First-principles data

HSE06 run on H interstitial in amorphous In-Sn-Zn-O (In:Sn:Zn = 3:1:2), mean over 4 sites with 1 In + 1 Zn around the site (remark: a learned potential made the glass; probably too shallow; leaves out levels buried in the valence band) finished: occupied Kohn-Sham level of H relative to the CBM, charge state -1 = -1.55 eV
r²SCAN on HSE06 geometries run on alpha-Al2O3 (space group R-3c), Y on Al's site next to Y on Al's site, charge +2, spin 1, about C1 symmetry, nucleus: Al with 6 O at 1.83 to 1.98 Å, 1.87 Å from the atom with the most spin (remark: the isotropic part lacks core polarization) finished: ²⁷Al isotropic hyperfine coupling constant = -8.42 MHz, b(²⁷Al) = (A_∥ − A_iso)/2 = 0.30 MHz
PW6B95-D3(BJ)//ωB97X-D3(BJ) run on gas-phase protolysis Pt(CH3)(cod)I + HI → Pt(cod)I2 + CH4, cod: 1,5-cyclooctadiene (remark: the same calculation in ωB97M-V missed its lab check on transition metals' reaction enthalpies) finished: H(products) − H(reactants) at 298 K = -132.5 kJ/mol
RPBE//rev-vdW-DF2 run on *BHF₂ → *BHF + *F over Rh(100) (remark: the path may rise further; only an estimate, as no saddle converged; further bonds break past the saddle; the top lies below the separated reactants or products) finished: energy barrier for the surface reaction from the adsorbed initial state = 0.07 eV, transition-state energy relative to the gas-phase reactant = 0.11 eV
LDA run on tetragonal (P42/nmc) Hf0.5Zr0.5O2 with Ba on 3.12% of the cation sites and compensating vacancies on 1.56% of the O sites, clamped to the polar phase's (111) plane at +2% biaxial strain, in its own lowest orientation, one quasi-random Zr16Hf15BaO63 cell (remark: the same calculation in r2SCAN+rVV10 missed its lab check; the tetragonal cell is distorted, and is tetragonal only on average) finished: energy relative to the polar orthorhombic Pca2_1 film = 23.6 meV per formula unit
RPBE//rev-vdW-DF2 run on SiBr₃ adsorbed on tetragonal MoSi₂(110) with mixed Mo/Si termination (remark: the same calculation in rev-vdW-DF2 missed its lab check) finished: formation energy referenced to gas-phase HBr, SiH₄ and H₂ = -3.00 eV
CCSD(T)//ωB97X-D3(BJ) run on gas-phase ligand exchange ScCl3 + Si(CH3)3(N(CH3)2) → Sc(N(CH3)2)Cl2 + SiCl(CH3)3 (remark: not checked against measurements) finished: H(products) − H(reactants) at 298 K = 25.1 kJ/mol
r²SCAN+rVV10 on rev-vdW-DF2 geometries run on bare monoclinic ZrO₂(001) substrate, ordered monolayer of the sulfonic acid C4H10O3S (R-SO3H → RSO3* + H*, R = butyl, H* on a surface anion), 2.48 molecules per nm², 2 per cell (remark: not checked against measurements; the surface may rebuild to a lower form; includes a rearrangement of the surface) finished: per-molecule reaction energy ΔE_r (from the uncoated surface and gaseous reactant, ΔE_r < 0 favorable) = -3.37 eV
binary-encounter-Bethe (BEB) theory on Hartree-Fock orbitals with an ωB97M-V threshold run on gaseous PH2(NHtBu), name: (tert-butylamino)phosphine (remark: this method missed its lab check) finished: maximum total EI cross section = 16.9 Å²
LDA run on (Zn, Mo):ZrO₂, antipolar orthorhombic Pbca, Zn/(all cations) = 6.25%, Mo/(all cations) = 6.25%, stress-free, one quasi-random Zr28Zn2Mo2O64 cell (remark: not checked against measurements) finished: minimum pseudocubic lattice parameter = 4.964 Å, intermediate pseudocubic lattice constant = 5.018 Å, length of the longest pseudocubic cell edge = 5.186 Å
HSE06 run on baddeleyite-type hafnia, Ta–Sc complex (Ta_Hf–Sc_Hf), charge +1, spin 1/2, about C1 symmetry, nucleus: O with 2 Hf at 2.14 to 2.24 Å and 1 Sc at 2.19 Å, with the most spin finished: smallest-magnitude principal value of the ¹⁷O hyperfine tensor = 77.3 MHz, principal component of A(¹⁷O) with the second-largest magnitude = 77.9 MHz, ¹⁷O A-tensor eigenvalue of largest magnitude = -289 MHz, core-polarization contribution to the ¹⁷O isotropic hyperfine coupling constant = 104 MHz
HSE06//r²SCAN+rVV10 run on diamond(100)-(2×1), with one H on each dimer atom, after replacing 1.0 H per nm² by Br, reaction H(surface) + HBr(g) → Br(surface) + H2(g), 1.01 nm² cell (remark: r2SCAN+rVV10 missed its lab check on metals) finished: integral reaction energy at this coverage, averaged from zero coverage = 0.85 eV
PBEsol on r²SCAN+rVV10 geometries run on slab model of the orthorhombic Pca21 ZrO₂ (100) surface (free-standing, 6 cation layers), polar axis c, 1×2 cell, bare, doped with 1 Hf for Zr per 51 Å² cell, dopants in the second cation layer (remark: not checked against measurements; the doped film is only metastable) finished: solution energy (taking up monoclinic HfO2 and giving off monoclinic ZrO2) = 0.033 eV per Hf, E_vac offset change vs. undoped film (dopant-side face − far face) = -0.02 eV
HSE06 at r²SCAN's lattice run on zinc-blende gallium arsenide (space group F4̄3m, no. 216), O–B complex (O_As–B_Ga), charge +1, Cs symmetry, local vibrational mode: the highest of 4, mainly a stretch of O-B (remark: the structure may be metastable in r2SCAN) finished: vibrational wavenumber in the harmonic approximation using a cell with 64 sites and a single k point = 1320 1/cm
r2SCAN run on rock salt Zn0.67Mg0.33O with S on 4.17% of the anion sites, stress-free, one quasi-random Zn32Mg16O46S2 cell (remark: not checked against measurements) finished: cell parameter a = 4.288 Å
LAK on r²SCAN geometries run on thallium-doped 4H-SiC (P6_3mc) with [Tl_C] = 7.6×10²⁰ cm⁻³ (1.56% of that sublattice), periodic array of neutral dopants, site beside 4 Si (hexagonal), at the undoped r2SCAN lattice, site symmetry 3m, no spin-orbit coupling (remark: not checked against measurements; another form is close in energy, and other methods may prefer it) finished: change in VBM energy due to doping, with the host atom cores as reference = -0.113 eV, spectral weight P_Km(k) of the valence band edge state = 86 %, Tl-projected weight of the valence-band edge = 0.6 %, VB edge exchange splitting (minority spin minus majority spin) = 0.012 eV, ΔE_C on doping (host-core aligned) = -0.006 eV, CBM spectral weight = 93 %
r²SCAN ΔSCF run on amorphous Ga-Zn mixed oxide with a molar Ga-to-Zn ratio of 5:1, O atom (neighbours Ga at 1.82 Å (which has 4 O), Ga at 1.95 Å (5 O), Ga at 1.96 Å (4 O); 3.38 Å from the defect) at an O vacancy holding one H (charge -1; as H on metal; the missing O was bonded to 2 Ga and 1 Zn; nearest metals Ga at 1.6 Å, Ga at 1.6 Å, Zn at 2.3 Å, Ga at 2.9 Å and Ga at 3.1 Å) (remark: not checked against measurements; a learned potential made the glass; metals trap two of the electrons; without the cell's charged background, about 0.2 eV higher per unit of positive charge) finished: O 1s BE shift vs. mean O BE of the defect-free film = -0.10 eV
r²SCAN with HSE06 band edges run on LiNbO3-type lithium tantalate, Bi atom occupying a Ta lattice site (Bi_Ta) (remark: such peaks were too low in GaN) finished: free-to-bound emission peak (radiative hole capture, initial q = -2) = 1.92 eV
HSE06 run on SiO2 on Si(001) (model 3), Si dangling bond (backed by three Si, a centre of the Pb family) near the interface, 0.9 Å into the Si from interface 1, total charge 0, reaction: Si-H + H2O → Si-OH + H2 (remark: one path at one site in one model; the reactants have a lower arrangement; not checked against measurements) finished: forward activation energy = 1.29 eV, energy difference between final and initial states, E_f − E_i = -0.47 eV
r2SCAN run on amorphous In-Zn oxide (In:Zn = 1:5), Zn atom (bonded to 4 O; 2.53 Å from the defect) at an O vacancy (charge +2; the missing O was bonded to 1 In and 3 Zn; nearest metals Zn at 1.7 Å, Zn at 1.9 Å, Zn at 2.5 Å, In at 2.7 Å and Zn at 3.3 Å) (remark: not checked against measurements; a learned potential made the glass; includes a lasting rearrangement of the glass; without the cell's charged background, about 0.2 eV higher per unit of positive charge; with the core hole its sign may differ) finished: initial-state chemical shift of the Zn 1s binding energy from its mean in the defect-free film = -0.03 eV, defect-induced initial-state shift in the Zn 1s binding energy of the same atom = -0.09 eV
PBEsol run on Cu (space group Fm-3m), solute Zn on the (111) surface, unreconstructed, with the B step (close-packed, with a triangular microfacet), on the vicinal (332) surface with terraces 11.7 Å wide, one Zn per 7.6 Å of step, with Zn as an adatom on the terrace, in an hcp hollow finished: height relative to the unrelaxed terrace = 1.85 Å, minimum Zn-Cu distance = 2.41 Å
PBEsol on HSE06 geometries run on 4H-SiC (space group P63mc), Rh on Si's site, 4H polytype, charge 0, spin 1/2, on the hexagonal site of Si, about Cs symmetry, nucleus: Si with 4 C at 1.87 to 1.89 Å, 3.12 Å from the atom with the most spin, mean of 2 alike finished: Voronoi spin population of the atom = 0.025 electrons
HISS run on Ge DB (three Ge back bonds) with the DB atom replaced by N near the SiO₂/Ge(001) interface, 1.0 Å into the Ge from interface 2 (remark: one site in one model; not checked against measurements) finished: passivation reaction energy (negative if exothermic) exchanging atoms with N2 molecules and Ge (Fermi level at mid-gap of Ge) = 1.14 eV
HSE06 run on cristobalite-like germanium diselenide (space group I4̄2d, no. 122), interstitial Ta atom (Taᵢ), with the pure elements as reservoirs (remark: a lower state may be missing; a hybrid suits this metal reservoir poorly; not checked against measurements) finished: formation energy in the -2 charge state with the Fermi level at the valence band maximum = 5.03 eV, formation energy in the -3 charge state with the Fermi level at the valence band maximum = 7.28 eV
HISS run on a regular In-O bond near the interface of Al2O3 on cation-terminated In0.5Ga0.5As(001), 0.5 Å into the amorphous Al2O3 from interface 1, the upper cation-terminated (001) face of In0.5Ga0.5As against Al2O3, total charge 0, reaction: among the atoms of In-O + H2, a step that breaks As-In, As-In, Ga-O, In-O and H-H and forms In-O, In-O, Ga-H and O-H (remark: one path at one site in one model; a more direct path may be much lower; not checked against measurements) finished: apparent activation energy relative to the separated neutral site and gas-phase H₂ = 1.20 eV
PBE0-D3(BJ)/SMD//B3LYP-D4 run on Si–O bond cleavage in Si(OH)F₂-OSiH₃ (a cluster model of SiO₂) by HF in aqueous solution, 1 further explicit water, etchant at 1 mol/L, associative path (remark: this method missed its lab check) finished: ΔG‡(25 °C, largest rise from reactants or any earlier minimum) = 52.5 kJ/mol, log10(k_Eyring/s⁻¹) per bond at 25 °C with 1 mol/L etchant = 3.6
ωB97M-V//ωB97X-D3(BJ) run on gas-phase reaction SiCl₄ + (CH₃)₂NNH₂ → SiCl₃NHN(CH₃)₂ + HCl finished: H(products) − H(reactants) at 298 K = 6.1 kJ/mol, reaction Gibbs energy Δ_rG at 100 °C and 1 bar = 11.7 kJ/mol, reaction Gibbs energy Δ_rG at 200 °C and 1 bar = 14.0 kJ/mol, reaction Gibbs energy Δ_rG at 300 °C and 1 bar = 16.2 kJ/mol, reaction Gibbs energy Δ_rG at 400 °C and 1 bar = 18.3 kJ/mol
r²SCAN on r²SCAN+rVV10 geometries run on bixbyite Y₂O₃(111) fluorinated to 3.1 bridge-bonded F atoms nm⁻², Cl atom (in ClMoO2; bonded to Mo) of reacted MoO2Cl2 (split into ClMoO2 (on O and Y) and Cl (on Y)), coverage 0.52 per nm² (remark: other products may be lower) finished: ground-state QTAIM charge of Cl = -0.49 e, Bader atomic charge q(Cl) in the core-hole final state, hole charge counted = 0.13 e, change in adsorbate Bader electron population from the ground state to the core-hole state (overestimates electron transfer) = 0.27
HSE06 on r²SCAN geometries run on amorphous In-Ga mixed oxide with a molar In-to-Ga ratio of 1:5, O atom (bonded to 3 Ga; 3.80 Å from the defect) at an O vacancy (charge 0; the missing O was bonded to 3 Ga; nearest metals Ga at 1.5 Å, Ga at 1.7 Å, Ga at 1.9 Å, Ga at 3.6 Å and Ga at 3.6 Å) (remark: such values missed their lab check; a learned potential made the glass) finished: NQCC C_Q for ¹⁷O = 5.46 MHz
r2SCAN run on cubic ZnS (F-43m) with In on 6.25% of the Zn sites (1.6×10²¹ cm⁻³), periodic array of neutral dopants, at the undoped r2SCAN lattice, no spin-orbit coupling (remark: not checked against measurements; its carriers are neither clearly free nor bound; the conduction band edge is ill-defined) finished: ΔE on doping (lowest sublevel of the split CB edge, majority spin) = -0.535 eV, spectral weight of the lowest sublevel of the split conduction band edge (majority spin) = 69 %, shift ΔE of the second-lowest CBM-derived majority-spin level upon doping = 0.615 eV, majority-spin spectral weight of the second-lowest level of the split bottom of the conduction band = 30 %
PBE0-D3(BJ) on r²SCAN+rVV10 geometries run on amorphous GeS2, one Ne atom (remark: not checked against measurements; a learned potential made the glass; in some cells the top is approximate, as no saddle converged, or a lower site may be missing, or the barrier is only a lower bound for its path) finished: migration barrier from the lowest-energy site to the highest saddle point on the most favorable path through the glass, median across 5 simulation cells = 0.34 eV
RPBE on rescaled r²SCAN geometries run on one fluorine atom introduced into the amorphous Ta₄N structure, in one cell, at the highest saddle of the easiest endless path, with nearby atoms Ta 2.11, Ta 2.15, Ta 2.25, Ta 2.34 Å away, without zero-point energy (remark: not checked against measurements; for H in metallic glasses such barriers are mostly above the measured ones; a learned potential made the glass) finished: permeation activation energy E_P per atom with respect to F₂ gas = -0.44 eV, activation energy for diffusion = 2.41 eV